Calculated properties

MgZn4O5 (No. 12) by r2SCAN meta-GGA => formation energy per atom -1.8 eV per atom
Ir2Cu (No. 139) by r2SCAN+rVV10 (remark: doubtful: it includes the strain energy of another functional's geometry) => formation energy per atom 0.1 eV per atom
CsRbTeI6 (No. 216) by PET-OMat-S (machine-learned potential) => formation energy per atom -0.9 eV per atom
GeSi6C7 (No. 160) by r2SCAN+rVV10 (remark: doubtful: it includes the strain energy of another functional's geometry) => formation energy per atom 0.7 eV per atom
Pt4GeSn (No. 187) by PET-MAD-S 1.6 (machine-learned potential) => formation energy per atom -0.3 eV per atom
Ta2O5 (No. 59) by GGA-PBEsol => formation energy per atom -2.9 eV per atom [observed: Ta2O5 (phase not stated): formation enthalpy -489 kcal/mol, or -3.029 eV/atom (298 K)]
Ga2PAs (C2) by GGA-PBE => formation energy per atom -0.4 eV per atom
Na3LiCr2O6 (C2/m) by PBE+U => formation energy per atom -2.1 eV per atom
SrRh2 (No. 227) by DFT-LDA => formation energy per atom -0.2 eV per atom
GaAl3O6 (No. 155) by MACE-MPA-0+D3(BJ) (machine-learned potential) => formation energy per atom -3.0 eV per atom
GeSi2N4 (No. 9) by r2SCAN meta-GGA (remark: doubtful: it includes the strain energy of another functional's geometry) => formation energy per atom -0.8 eV per atom
Na2MnNiF6 (No. 148) by PBE+U => formation energy per atom -2.8 eV per atom
MnFe2PtNi8 (No. 99) by WC (remark: doubtful: it includes the strain energy of another functional's geometry) => formation energy per atom -0.1 eV per atom
Cs4CuNiF8 (No. 123) by PBE+U => formation energy per atom -2.6 eV per atom
CdSnSTe (No. 160) by TPSS => formation energy per atom -0.3 eV per atom
LaPb2TaO6 (No. 25) by GGA-PBE => formation energy per atom -2.3 eV per atom
TiMoCu6 (No. 25) by GGA-PBEsol => formation energy per atom 0.1 eV per atom
CuAl (No. 221) by GGA-PBE (remark: doubtful: it includes the strain energy of another functional's geometry) => formation energy per atom -0.1 eV per atom [observed: CuAl (C2/m): formation enthalpy -9.8 kcal/mol (298 K)]
ZrTiTaN3 (P3m1) by GGA-PBE => formation energy per atom -1.4 eV per atom
In2GaSb3 (No. 119) by GGA-PBEsol => formation energy per atom -0.1 eV per atom
Ca2ScNbO6 (No. 123) by vdW-DF-cx (remark: doubtful: it includes the strain energy of another functional's geometry) => formation energy per atom -3.3 eV per atom
Cs2PtI3F3 (No. 42) by r2SCAN meta-GGA => formation energy per atom -1.7 eV per atom
YScAlN3 (No. 6) by r2SCAN meta-GGA => formation energy per atom -1.7 eV per atom
Ag2BiAsO6 (No. 146) by DFT-LDA => formation energy per atom -1.0 eV per atom
NbW3Si4 (Pmm2) by PET-OMAD-S (machine-learned potential) => formation energy per atom -0.2 eV per atom
Mo2Al (No. 139) by GGA-PBEsol => formation energy per atom -0.1 eV per atom
GaAl3P2As2 (R3m) by AM05 => formation energy per atom -0.4 eV per atom
SnSi5C6 (No. 157) by PET-OMat-S (machine-learned potential) => formation energy per atom -0.1 eV per atom
KTiPI (No. 160) by MACE-MPA-0 (machine-learned potential) => formation energy per atom -0.8 eV per atom
GaInO3 (No. 194) by r2SCAN meta-GGA => formation energy per atom -2.0 eV per atom
Sn2PbSi (No. 25) by GGA-PBE => formation energy per atom 0.2 eV per atom
PtNi3Al4 (P4/mmm) by rVV10 => formation energy per atom -0.7 eV per atom